Computed values

When vacancy-mediated germanium diffusion in vanadium nitride in No. 187 (substitutional on the V site, paired with a V vacancy, chemical potentials limited by the elemental phases or spontaneous vacancy formation, competing compounds neglected) is calculated with optB86b-vdW on r2SCAN geometries (remark: the same calculation in r2SCAN missed its lab check; a structure wasn't relaxed in its final electronic state; diffusion in real samples may be far faster), the activation energy of diffusion with equilibrium vacancies, V-rich is 6.97 eV and the activation energy of diffusion with equilibrium vacancies, N-rich is 4.23 eV.

When vacancy-mediated hafnium diffusion in gold in No. 225 (substitutional on the Au site, paired with V_Au) is calculated with optB86b-vdW on r2SCAN geometries (remark: the same calculation in r2SCAN missed its lab check on differences between solutes), the diffusion activation energy at the equilibrium vacancy concentration is 2.02 eV and the activation energy of diffusion at a fixed vacancy concentration is 1.41 eV.